Simulation summary

Q: What does r²SCAN+rVV10 on r²SCAN geometries give for one In atom dissolved in the fluorosilicate dielectric (SiOF) with 7% F (mean over cells' lowest sites) (remark: not checked against measurements; the glass is a bond-switching model)?
A: The (+/0) CTL above the VBM is 5.10 eV.

Q: What does HSE06 give for O interstitial in a TiN(001)/amorphous ZrO₂/TiN(001) stack with 5.2 additional O per nm² (9.1 Å from the electrode's outer plane at interface 2, in the amorphous ZrO2, 8.6×10¹³ per cm²) (remark: one site in one model; the defect moves or rebonds away from this site)?
A: The formal charge state of the defect at the electrode's EF is -2 e, the Bader charge transfer from defect to electrode, in electrons gained by the electrode is -0.70, the shortest bond length of the O atom, to Zr is 1.96 angstrom and the net atomic charge of O from Bader analysis is -1.30 e.

Task: estimate the ωB97M-V//ωB97X-D3(BJ) result for the gas-phase dissociative ionization e⁻ + AsH2(OMe) → AsH(OMe) + H⁺ + 2 e⁻ (remark: not checked against measurements).
Answer: thermochemical onset at 0 K 16.40 eV

Q: What does r2SCAN give for an O atom (bonded to 3 In and 1 Zn; to 4 In and 1 Zn without the defect; 3.42 Å from the defect) at interstitial H (charge -1; as a hydroxyl; nearest metals Zn at 2.4 Å, Zn at 2.5 Å, In at 2.7 Å, In at 2.8 Å and Ga at 3.2 Å) in amorphous InGaZnO4 (cooled at 270 K/ps) (remark: not checked against measurements; a learned potential made the glass; metals trap two of the electrons, and in HSE06 such forms are almost never as stable as charge +1; without the cell's charged background, about 0.2 eV higher per unit of positive charge; with the core hole its sign may differ)?
A: The O 1s binding energy shift in the initial-state approximation, relative to the O mean in the pristine film is -0.01 eV and the change in the atom's initial-state O 1s binding energy on introducing the defect is -0.21 eV.

Q: What does RPBE//PBE0-D3(BJ) give for the gas-phase reaction cyclo[CH(SiI3)CHCHCHCH] → cyclo[CH(SiI2)CHCHCHCH] + I (remark: not checked against measurements)?
A: The ΔrH(298 K) is 239.0 kJ/mol.

Q: What does rev-vdW-DF2//r²SCAN+rVV10 give for the etch step (*O)2SiF2 + HCOOH(g) → (*O)SiF2(OCHO) + *OH (HCOOH breaking the Si-O back bond; once the site has reacted with 1 HF) on α-cristobalite SiO₂(101) at a single-silanol coverage of 4.9 groups/nm² (1.63 nm² cell) (remark: r2SCAN+rVV10 missed its lab check on barriers; a higher saddle may lie on the way)?
A: The barrier height ΔE‡ above the adsorbed pre-reaction complex is 0.77 eV, the saddle-point energy relative to the separated-reactant asymptote is 0.15 eV, the activation energy of the reverse reaction is 0.06 eV and the overall energy barrier (largest rise from any state to a later one) is 0.77 eV.

Task: estimate the HSE06 on r²SCAN+rVV10 geometries result for polar orthorhombic (Pca21) HfO₂ with In on 6.25% of the cation sites and Nb on 6.25% of the cation sites (stress-free, one quasi-random Hf28In2Nb2O64 cell, uniform polarization reversal with oxygen crossing the cation planes, through Pbcm).
Answer: calculated Eg (at the transition state) 4.8 eV

Task: estimate the r²SCAN+rVV10 result for Al₀.₇₅Sc₀.₂₅N in the flat-layer P6_3/mmc-type hexagonal structure (planarity imposed), 8.33% of cation sites occupied by Lu (stress-free, one quasi-random Al32Sc12Lu4N48 cell) (remark: the same calculation in HSE06 missed its lab check).
Answer: calculated Eg (counting any defect levels) 2.0 eV

Task: estimate the CCSD(T)//ωB97X-D3(BJ) result for dissociative electron ionisation of an isolated CFClBr₂ molecule into CFClBr⁺, atomic bromine and 2 outgoing electrons.
Answer: thermochemical onset at 0 K 10.61 eV

Task: estimate the RPBE//rev-vdW-DF2 result for the reaction 1/2 [RuCl4]2(g) + 4 HI(g) → Ru(s) + 2 I2(g) + 4 HCl(g) (remark: this method missed its lab check, putting depositions too far uphill).
Answer: electronic contribution to the reaction energy -1.45 eV, ΔG_rxn (200 °C, each gas at 1 bar) -2.25 eV, ΔG_rxn (300 °C, each gas at 1 bar) -2.42 eV and ΔG_rxn (400 °C, each gas at 1 bar) -2.60 eV

Task: estimate the HSE06 result for substitutional Mn in Si (in its lowest form at each charge).
Answer: elastic dipole P at charge +1, Fermi level at the valence band maximum, with Pij = P δij (positive for expansion of the host) 3.8 eV

Q: What does ωB97M-V//ωB97X-D3(BJ) give for gaseous CH2CHCF2CF2 (remark: not checked against measurements)?
A: The adiabatic ionization potential is 8.24 eV.

Task: estimate the PBE0-D3(BJ)/SMD//B3LYP-D4 result for the aqueous cleavage of the B-O bond of [B(OH)3-OSiH3]⁻ (a cluster model of borosilicate glass) by OH⁻ (3 further explicit waters, etchant at 1 mol/L, dissociative path) (remark: this method missed its lab check; continuum solvation is poor at so high a charge).
Answer: largest free energy barrier at 25 °C measured from the reactants or any preceding minimum 55.7 kJ/mol and log10 of the Eyring rate constant per bond (s⁻¹) at 25 °C and 1 M etchant 3.0

Task: estimate the r²SCAN+rVV10 result for HfCl4 adsorbed on a full inhibitor layer of trimethoxy(propyl)silane (bound by Si(nPr)(OMe)3 → SiC5H13O2* + CH3O*; 1.7 per nm²) on TiN (100), bare (1.78 nm² cell) (remark: its electronic state is in doubt).
Answer: d(Cl_mol···H_inh), shortest 2.82 angstrom, height of the precursor's Hf relative to the undisturbed layer's topmost non-H atom 2.5 angstrom and net Bader charge on the adsorbed molecule -0.27 e

Q: What does r2SCAN give for a Ga atom (neighbours O at 1.86, 1.88, 1.91, 2.02 and 2.06 Å; nearest metal Ga at 2.90 Å; 4.49 Å from the defect) at an O vacancy holding one H (charge 0; as H on metal; the missing O was bonded to 3 Ga; nearest metals Ga at 1.4 Å, Ga at 1.8 Å, Ga at 2.6 Å, Ga at 3.4 Å and Ga at 3.5 Å) in a-Ga₂O₃ (remark: not checked against measurements; a learned potential made the glass; this method's Ga and In couplings were 30 to 70% too small in two measured radicals; the isotropic part lacks core polarization; this form is never the stable one in HSE06)?
A: The Fermi contact term of the ⁶⁹Ga nucleus is 38.5 MHz, the smallest-magnitude principal component of the ⁶⁹Ga HFC tensor is 34.6 MHz, the principal ⁶⁹Ga HFCC (middle in magnitude) is 35.6 MHz and the principal ⁶⁹Ga hyperfine coupling constant of largest magnitude is 45.2 MHz.

Q: What does r2SCAN give for Pca2₁ HfO₂ ((101) film at +1% biaxial strain) (remark: not checked against measurements)?
A: The average low-frequency dielectric constant at constant strain is 22.6, the low-frequency dielectric constant along the growth direction at constant strain is 20.7, the average high-frequency dielectric constant ε∞ is 4.71, the εa at fixed strain (static, long axis) is 19.6, the static dielectric constant along b at fixed strain is 25.4 and the low-frequency dielectric constant along [001], the polar axis, at constant strain is 22.8.

Task: estimate the transition-state theory on HSE06-D3(BJ)//r²SCAN+rVV10 result for the reaction [C6H6N]* + WCl5 → Cl* + [C6H6N]WCl4 at a full inhibitor layer of aniline (bound by aniline + OH* → C6H6N* + H2O; 4.5 per nm²) on amorphous Al₂O₃ with 7.2 OH/nm² (1.11 nm² cell, gas at 10 Pa) (remark: not checked against measurements; its electronic state is in doubt; one patch of a glass that a learned potential made; the slab has a lower form; the top may be a constrained point on the way into the layer; with estimated vibrations).
Answer: base-10 logarithm of the per-site net rate in s⁻¹ at 250 °C, assuming no competing reactions -21.0, base-10 logarithm of the per-site net rate in s⁻¹ at 400 °C, assuming no competing reactions -16.6 and base-10 logarithm of the per-site net rate in s⁻¹ at 550 °C, assuming no competing reactions -13.7

Task: estimate the scalar-relativistic Hartree-Fock result for a pair of neutral Fe and Zr atoms in vacuum (lowest electronic state found, relative to the separate atoms) (remark: not checked against measurements).
Answer: interatomic potential energy U(r) at r = 0.6 Å 951.0 eV, interatomic potential energy U(r) at r = 0.7 Å 533.0 eV, interatomic potential energy U(r) at r = 0.8 Å 295.4 eV, interatomic potential energy U(r) at r = 0.9 Å 169.9 eV, interatomic potential energy U(r) at r = 1 Å 101.3 eV and interatomic potential energy U(r) at r = 1.1 Å 62.12 eV

Q: What does ωB97M-V//r²SCAN+rVV10 give for the etch reaction ZrF4(s) + 2 NH3(g) → ZrF2(NH2)2(g) + 2 HF(g) of solid ZrF₄ (space group C2/c) (remark: only r2SCAN+rVV10 has a lab check's verdict)?
A: The overall ΔE per removed atom is 5.09 eV.

Task: estimate the RPBE//rev-vdW-DF2 result for the surface step CH₂CH(ads) → CH₂(ads) + CH(ads) on CsCl-structured RuSi(110) with mixed Ru/Si termination.
Answer: activation energy from the adsorbed reactant 1.62 eV

Task: estimate the rev-vdW-DF2 on r²SCAN+rVV10 geometries result for one calcium atom on an unsupported, defect-free monolayer of 1T-PtSe₂ (remark: the same calculation in r2SCAN+rVV10 missed its lab check).
Answer: binding strength at the deepest site, measured from the isolated atom (positive if bound) 2.43 eV

Q: What does LDA give for polar orthorhombic (Pca21) ZrO2 ((101) film at -2% biaxial strain, single domain, axis 1 the long one and 3 along the polarization as counted from fluorite) (remark: not checked against measurements)?
A: The out-of-plane d33,f of a substrate-clamped film is -5.26 pm/V.

Q: What does PBEsol give for Al-doped, O-deficient anatase TiO₂ (4 Al_Ti + 2 V_O in 12 f.u.) (lowest arrangement found, stress-free, space group C2/c, the ideal anatase cell's axes a ≤ b) (remark: the same calculation in r2SCAN+rVV10 missed its lab check)?
A: The wavenumber of the soft transverse optical phonon polarised along a is 200 cm⁻¹, the b-axis soft-mode frequency is 130 cm⁻¹, the frequency of the soft mode polarized along c is 346 cm⁻¹, the relative contribution of the soft mode to the lattice dielectric constant along a is 0.22, the Δε_soft/ε_ion along b is 0.10 and the fractional soft-mode contribution to ε_ion along c is 0.11.

Task: estimate the r2SCAN result for polar orthorhombic (Pca21) Hf₀.₅Zr₀.₅O₂ with Te on 12.5% of the cation sites (stress-free, one quasi-random Hf14Zr14Te4O64 cell, single domain, axis 1 the long one and 3 along the polarization as counted from fluorite) (remark: not checked against measurements; functionals disagree widely).
Answer: piezo coefficient d33 0.0 pm/V and effective piezoelectric coefficient d33,f of a clamped film along c -1.79 pm/V

Q: What does harmonic transition-state theory on optB88-vdW//rev-vdW-DF2 give for the surface reaction SiH₃SiH_ads → SiH₃_ads + SiH_ads on NiSi₂(111), Si termination (remark: the same calculation in rev-vdW-DF2 missed its lab check on barriers)?
A: The log10 k_fwd (s⁻¹) at 200 °C is 9.4, the log10 k_fwd (s⁻¹) at 300 °C is 10.0, the log10 k_fwd (s⁻¹) at 400 °C is 10.4 and the 300 °C reverse rate constant per site at unit coverages, log10(k/s⁻¹) is 7.1.

Q: What does r²SCAN with a full core hole give for an O atom (neighbours Ga at 1.84 Å (which has 4 O), Zn at 2.19 Å (4 O), In at 2.26 Å (5 O), In at 2.35 Å (5 O); 2.91 Å from the defect) at an O vacancy (charge 0; the missing O was bonded to 2 In, 1 Ga and 1 Zn; nearest metals Ga at 1.7 Å, In at 2.0 Å, In at 2.2 Å, Zn at 2.2 Å and Zn at 3.1 Å) in amorphous oxide with a metal composition of In:Ga:Zn = 2:1:1 (remark: such values missed their lab check; a learned potential made the glass; it may ionize in a larger cell)?
A: The O K-edge XANES onset shift (same atom, with defect minus without) is -0.20 eV and the O K-edge NEXAFS centroid shift referenced to the same atom without the defect is 0.14 eV.

Q: What does r2SCAN give for fcc Cu Σ3(111)[11̄0] symmetrical tilt grain boundary with Zn solute (one solute atom per 0.66 nm²) (remark: only its sign was checked against measurements)?
A: The Rice-Wang embrittlement energy per solute atom, signed negative for embrittlers and positive for cohesion enhancers, solute at its lowest-energy site on either fracture surface is -0.25 eV and the change in work of separation per area, solute in the most favourable surface site on either side of the fracture is -0.06 J m⁻².

Q: What does a mean-field microkinetic model on r²SCAN+rVV10//rev-vdW-DF2 (worse than guessing on published processes) give for IrSi deposition on the Si-terminated (011) face of IrSi (indexed with b < a < c) by thermal ALD with successive exposures to Ir(CH₂CHCH₂)(CO)₃ and SiH₃CH₃ (doses: 10 Pa for 2 s then 100 Pa for 10 s, with 5 s purges) (remark: this model missed its lab check; growth from the precursor alone may be false; the model has no sink for the precursor's carbon, so any that stays limits growth; unlimited, CVD-like growth from an endless supply of gas, off the film's composition, with solid C favoured)?
A: The net Ir gain per ALD cycle at a substrate temperature of 300 °C is 2.7 atoms/nm², the net Si gain per ALD cycle at a substrate temperature of 300 °C is 4.5 atoms/nm², the net Ir gain per ALD cycle at a substrate temperature of 400 °C is 21 atoms/nm² and the net Si gain per ALD cycle at a substrate temperature of 400 °C is 34 atoms/nm².

Task: estimate the ωB97M-V without VV10//ωB97X-D3(BJ) result for gaseous H2Se (name: hydrogen selenide).
Answer: molecular dipole moment 0.62 D

Q: What does PBE0-D3(BJ)//ωB97X-D3(BJ) give for the gas-phase dissociative ionization e⁻ + NMe2Pr → (CH3)2NCHCH2CH3⁺ + H + 2 e⁻ (parent molecule: N,N-dimethylpropylamine)?
A: The thermochemical onset at 0 K is 8.81 eV.

Task: estimate the r2SCAN result for a vacancy of In in bixbyite In2O3 (space group Ia-3) (charge -3, on the In site with 6 O at 2.18 Å).
Answer: average Bader charge of 6 O atoms 2.5 Å from the defect center -1.26 e, average Bader charge of 6 In atoms 3.3 Å from the defect center 1.93 e and average Bader charge of 4 In atoms 3.8 Å from the defect center 1.92 e

Q: What does r2SCAN give for an O atom (bonded to 1 Ga and 3 Zn at 1.87 to 2.15 Å) in amorphous oxide with a metal composition of In:Ga:Zn = 1:3:2 (defect-free, quenched sample 1) (remark: such values missed their lab check; a learned potential made the glass)?
A: The nuclear quadrupole coupling constant C_Q of ¹⁷O is -3.03 MHz and the asymmetry parameter η of the electric field gradient tensor is 0.67.